Computed values

Cu2GaAlO4 (P-3m1), neutral Ga vacancy, 32-atom cell, from the pure elements | PBEsol | defect formation energy 6.8 eV
CoNiGeSi (Pmm2), (110) surface, 6.7 Å film | SevenNet-0 (machine-learned potential) (remark: doubtful: the cell's symmetry or starting geometry may have kept it from a lower structure) | γ<sub>surf</sub> 0.9 J m⁻²
BAs (Fmm2), sheet, 1 layer | HSE06 | computed electronic band gap 1.2 eV [experiment: bulk BAs (F-43m): band gap 1.8 eV (approximate value)]
NbSiC2 (R3m), (11-20) surface, 9.6 Å film | PBE | E<sub>vac</sub> − E<sub>F</sub> 3.9 eV
Ge<sub>3</sub>Si<sub>3</sub>N<sub>8</sub> (R3), point defect Sb<sub>Ge</sub>, 1 of 6 replaced | r2SCAN | lattice constant a 9.389 angstrom | c-axis length 5.869 angstrom | average bond length at the dopant site (4 nearest neighbors) 2.055 angstrom | volume change per atom 3.446 %
TiZrO<sub>4</sub> (001) surface (P2/c), 5.1 Å thick layer | WC | electron affinity χ 3.1 eV
In<sub>4</sub>ZnCdO<sub>8</sub> (I-4m2) | PBE0 | computed widest gap in the density of states around E<sub>F</sub> 3.405 eV | computed gap between the highest occupied and lowest unoccupied levels 3.405 eV
HfSiO4 (Pmma) | vdW-DF-cx | formation energy from the elements -3.0 eV/atom [experiment: HfSiO4 (hafnon (zircon structure), I41/amd): formation enthalpy -2050.6 kJ/mol (298 K, drop solution calorimetry)]
Ti<sub>2</sub>PbSrO<sub>6</sub> (P4mm) | PBE | lattice constant a 3.928 angstrom | c-axis length 8.184 angstrom
Ti7PtSi8 (Pm), Al substituting for Si (site 1 of 8), 1 in 16 | PBE | lattice constant a 6.473 angstrom | b-axis lattice constant 3.720 angstrom | c-axis length 9.966 angstrom | average bond length at the dopant site (9 nearest neighbors) 2.654 angstrom | volume change per atom 0.626 %
ScBi2SbTe6 (Cm) | PET-MAD-S 1.6+D3(BJ) (machine-learned potential) | Voigt–Reuss–Hill shear modulus 18.37 GPa | Hill Young's modulus E<sub>H</sub> 45.85 GPa | isotropic Poisson ratio (VRH) 0.248
Ni<sub>2</sub>Fe<sub>3</sub> (C2/m) | PBEsol | formation energy from the elements 0.0 eV/atom